Simulation summary

Within r2SCAN, Pt2SnBi in Pmmn is found to have an interband ε2 (0.5 eV) of 67, an interband ε2 (0.75 eV) of 58, an interband ε2 (1 eV) of 46, an interband ε2 (1.25 eV) of 48, an interband ε2 (1.5 eV) of 36 and an interband ε2 (2 eV) of 20.